formula & symmetry & theory & result & experimental value \\
\hline
nordenskiöldine (CaSn(BO$_{3}$)$_{2}$) & - & a calculation of effective masses (r2SCAN on HSE06's structure, without spin-orbit coupling) & electron mass in the lightest direction 0.58 mₑ; electron mass in the heaviest direction 1.24 mₑ; density-of-states mass of the electrons 0.72 mₑ; electrons' distance to the next band at their edge 2.81 eV; electrons' least distance to the next band, among the states near their edge 2.68 eV; distance from the electrons' edge to the other spin's 0.00 eV & - \\
NiO & Fm-3m & r2SCAN+U & electron mass in the lightest direction 1.17 mₑ; electron mass in the heaviest direction 1.17 mₑ; electrons' distance to the next band at their edge 0.87 eV; electrons' least distance to the next band, among the states near their edge 0.67 eV; distance from the electrons' edge to the other spin's 0.00 eV; hole mass in the lightest direction 1.10 mₑ & hole mass 6 m_e (rocksalt) \\